- GaIr2Mg (space group P4/mmm, No. 123): HSE06 formation energy -0.62 eV/atom
- AgScTe2 (space group R3m, No. 160): PBEsol formation energy -0.76 eV/atom